HISS predicts that N_O in amorphous In-Ga-Zn-O (In:Ga:Zn = 2:1:3) (O site originally coordinated by two Zn at 1.85 and 2.10 Å and one In at 2.15 Å) (remark: a learned potential made the glass; not checked against measurements, and a related check on crystals missed; a single hole may be bound too weakly; one site in one model) has a (+/0) defect level below the bottom of the conduction band of 0.83 eV, a (0/-) defect level below the bottom of the conduction band of 0.99 eV, a (+/0) defect level above the top of the valence band of 2.09 eV and a (0/-) defect level above the top of the valence band of 1.92 eV.
rev-vdW-DF2 gives the (010) facet of scandium monosilicide [Cmcm, No. 63] (outer planes as cut: Si/Sc/Sc/Si at depths of 0.0/0.6/2.8/3.3 Å, axes: 4.0 × 9.9 × 3.7 Å) (remark: not checked against measurements) a work function φ of 4.93 eV.
r2SCAN on r2SCAN+rVV10 geometries predicts that a surface Ru atom (bonded to 6 Al and 4 Ru, and to C of the adsorbate; level with the adsorbate-free surface's top heavy atom; one of 2 alike) beside reacted CF (split into C (on Al and Ru) and F (on Al and Ru)) on pristine RuAl(110) (adsorption density 1.00 nm⁻²) (remark: other products may be lower) has a ground-state q_Bader(Ru) of -1.27 e and a Bader atomic charge q(Ru) in the core-hole final state, hole charge counted of -1.25 e.
DFT-PBEsol gives Y/Nb-substituted BaTiO3 in the perovskite structure (1 Ti-site Y and 1 Ti-site Nb per 8 f.u.) (most stable configuration found, fully relaxed, monoclinic Cm, pseudocubic a ≤ b ≤ c) (remark: the same calculation in r2SCAN+rVV10 missed its lab check; the cell is polar, so this may be a frozen ferroelectric's response) an ω_soft (E ∥ a) of 130 cm-1, a frequency of the soft mode polarized along b of 130 cm-1, a frequency of the c-polarised soft phonon of 134 cm-1, a soft-mode fraction of the ionic dielectric constant along a of 0.18, a Δε_soft/ε_ion along b of 0.18 and a soft-mode fraction of the ionic dielectric constant along c of 0.15.
DFT (LDA) predicts that Ruddlesden-Popper Sr3Hf2O7 [Cmc21, No. 36] (remark: not checked against measurements) has a static relative permittivity (at 0 K) of 23.2.
RPBE//PBE0-D3(BJ) predicts that the gas-phase reaction Al(EtCp)Cl2 → AlCl2 + EtCp (remark: not checked against measurements) has an enthalpy change for the reaction at 298 K of 257.2 kJ mol⁻¹.
HSE06 on r2SCAN geometries gives diamond-structure Si (Fd-3m) in which B replaces 1.85% of the atoms (N_B = 9.2×10²⁰ cm⁻³) (periodically repeated neutral dopants, lattice constants fixed at the undoped r2SCAN values, no SOC) (remark: not checked against measurements) a valence band maximum minus Fermi energy for the pristine crystal with an equal number of holes in the rigid-band picture of 0.283 eV and a N(E_F) of the undoped host with rigid bands at the same hole concentration of 5.1e+21 per eV per cm³.
HSE06 ΔSCF gives the mean line of the regular O atoms inside the amorphous ZrO2 in a stack of ZrO2/SiO2 on a (001)-oriented silicon substrate (remark: one small model of the interface; includes this model's interface dipole) an O 1s core-level shift relative to the mean binding energy inside the amorphous SiO2 on the channel's top face of -1.53 eV.
r2SCAN+rVV10//rev-vdW-DF2 predicts that the reaction Al(N(CH3)2)(CH3)2* → Al(CH3)2* + N(CH3)2* on Mo(111) (remark: this method puts whole depositions too far uphill) has a surface reaction energy ΔE, each adsorbate in its own cell of 0.12 eV.
rev-vdW-DF2//r2SCAN+rVV10 gives the etch step (*Si)3SiBr + Br(g) → (*Si)2SiBr2 + *Si• (Br• breaking the Si-Si back bond) on Si(111) terminated with one Br per outermost Si atom (cell area 1.15 nm²) (remark: r2SCAN+rVV10 missed its lab check on barriers; a higher saddle may lie on the way; a ligand bridges two atoms, which the equation doesn't show; a lower path may exist; its electronic state is in doubt; other bonds change too; semilocal DFT tends to lower or remove radicals' barriers; the product isn't quite the equation's; the saddle covers only part of the step) an E_a,rev of 0.23 eV.
ωB97M-V/SMD//B3LYP-D4 predicts that the aqueous cleavage of the Ga-As bond of Ga(OH)2(H2O)-AsH2 (a cluster model of GaAs) by H3PO4 (6 further explicit waters, etchant at 1 mol/L, a path on which the metal first binds the new group) (remark: this method missed its lab check; includes the metal's uptake of water; the metal may hold too few waters) has a reactant-complex free energy at 25 °C, referenced to the free reactants of -27.7 kJ mol⁻¹, a first transition-state free energy referenced to the reactants at infinite separation (gallium–oxygen bond formation, 25 °C) of -9.4 kJ mol⁻¹, a relative Gibbs energy of intermediate 1 (bond intact, new group other than H2O on the metal center, 25 °C, separated reactants = 0) of -50.3 kJ mol⁻¹, a free energy of the hydrogen-transfer transition state TS2 with respect to the isolated reactants at 25 °C of 30.9 kJ mol⁻¹ and a ΔG(IM2) relative to isolated reactants (bond unbroken, new metal-bound group other than H₂O, T = 25 °C) of -15.4 kJ mol⁻¹.
HSE06 on r2SCAN geometries predicts that an In atom (bonded to 6 O; 3.91 Å from the defect) at an O vacancy holding one H (charge +1; as H on metal; the missing O was bonded to 1 In and 3 Ga; nearest metals Ga at 1.8 Å, In at 2.0 Å, Ga at 2.5 Å, Ga at 2.7 Å and Ga at 3.0 Å) in amorphous indium gallium oxide with an atomic In:Ga ratio of 1:1 (remark: such values missed their lab check, which had only other elements; a learned potential made the glass) has a nuclear quadrupole interaction constant C_Q(¹¹⁵In) of 224 MHz.
ωB97M-V//PBE0-D3(BJ) predicts that the gas-phase reaction HfI(NMe2)3 → Hf(NMe2)3 + I (remark: not checked against measurements) has a bond dissociation energy at 298 K (as an enthalpy) of 399.7 kJ mol⁻¹, a Gibbs free energy change of the reaction at 298 K and 1 bar of 358 kJ mol⁻¹, a Gibbs free energy change of the reaction at 500 K and 1 bar of 328 kJ mol⁻¹ and a Gibbs free energy change of the reaction at 700 K and 1 bar of 298 kJ mol⁻¹.
RPBE-D3//r2SCAN+rVV10 gives NMe3 adsorbed on fluorinated α-Al2O3(0001), with 15.3 bridging F per nm² (coverage 0.73 per nm², intact) (remark: not checked against measurements) an energy of adsorption, negative when adsorption is favorable of -0.37 eV.
PBE0-D3(BJ) gives gaseous W(CO)3 an interatomic distance between the central tungsten atom and the carbon atom of the ligand of 1.894 Å, an IAO charge on the central W of 0.24 e and a QTAIM charge on the central W of 1.20 e.
DFT-r2SCAN predicts that a Ga atom (bonded to 5 O; 3.51 Å from the defect) at an O vacancy holding one H (charge +1; as H on metal; the missing O was bonded to 1 In and 2 Ga; nearest metals Ga at 1.8 Å, In at 1.9 Å, Ga at 2.2 Å, Ga at 3.6 Å and Ga at 3.7 Å) in amorphous In-Ga-Zn oxide (In:Ga:Zn = 1:2:1) (remark: such values missed their lab check; a learned potential made the glass; includes a lasting rearrangement of the glass) has a gallium-71 quadrupolar coupling C_Q of -29.2 MHz and a quadrupolar asymmetry of 0.41.